Simulation summary

- Ru at the Σ5 (210)[001] symmetric tilt grain boundary in fcc Cu, substituting for Cu, 3.5 solute atoms per nm²: PBEsol + Landauer transport (remark: the same calculation in r2SCAN missed its lab check on pure metals' clean boundaries; what a magnetic solute adds depends strongly on the functional; the functionals differ on the solute's moment; may not be converged; its magnetic state is unsure) specific resistance for spin-up electrons 1.07 fΩ m², specific resistance for spin-down electrons 1.07 fΩ m²